Formula, Space group, Case, Theory, Computed band gap [eV]
SnWSeTe3, P3m1, under 1 GPa pressure, rev-vdW-DF2, 0.00
VW4Ge3Si7, Cm, -2.4% biaxial strain in the (100) plane, DFT (PBEsol), 0.00